Simulation summary

sodium indium rhenium oxide Na2InReO6 (P21/c), temperature: 300 | Boltzmann equation in r2SCAN | average κL (r2SCAN, 300 K): 3.27 W/m·K | minimum over directions of the lattice thermal conductivity κl at 300 K from r2SCAN Boltzmann transport: 3.00 W/m·K | highest-to-lowest directional ratio of lattice thermal conductivity κl at 300 K obtained by solving the BTE with r2SCAN force constants: 1.14 | mean relative phonon linewidth at 300 K (r2SCAN): 3.0 % | coherence fraction κC/(κP + κC) at 300 K from r2SCAN BTE calculations: 16 %